crystal  symmetry  functional  result
PbBi2TiO6  R3  DFT (PBEsol)  directionally averaged hole effective mass (harmonic mean) 1.067 m₀; Hill-averaged shear modulus G_H 15.30 GPa; Young's modulus (Voigt–Reuss–Hill average) 43.27 GPa; stiffness matrix element C11 154.7 GPa; stiffness matrix element C12 133.8 GPa
Ca2Al2S2Se3  #164  MGGAC  directionally averaged hole effective mass (harmonic mean) 0.755 m₀